Calculated properties

## wurtzite GaN (P63mc), B on Ga's site next to Mn on Ga's site, charge 0, spin 2, about C1 symmetry, nucleus: Ga with 4 N at 1.93 to 1.99 Å, 3.12 Å from the atom with the most spin
r²SCAN on HSE06 geometries results
⁶⁹Ga quadrupolar coupling constant C_Q: -7.22 MHz
spin density integrated over the atom's Voronoi cell: 0.011 electrons

## monoclinic Ga2O3, germanium–oxygen complex (Ge_Ga–O_i), charge 0, spin 1/2, on the Ga site with 4 O at a mean 1.84 Å, about C1 symmetry, nucleus: Ga with 5 O at 1.86 to 1.99 Å, 1.99 Å from the atom with the most spin
PBEsol on HSE06 geometries results
remark: this charge is never the stable one
⁶⁹Ga quadrupolar coupling constant C_Q: 30.4 MHz
spin density integrated over the atom's Voronoi cell: 0.000 electrons